First-principles data

We ran GGA-PBE on Al$_2$PAs [Cm] and found that its volumetric mass density is 2.996 g/cm3, its average distance from each atom to its closest neighbor is 2.409 Å, its lattice parameter along the a axis is 13.17 Å, its unit cell dimension b is 3.972 Å, its c-axis length is 6.880 Å and its cell angle beta (conventional cell) is 100.0 °.